Simulation summary

At the r2SCAN-L level, In3GaSn4 (Cmmm) (remark: doubtful: it includes the strain energy of another functional's geometry) shows a formation energy of 0.12 eV/atom.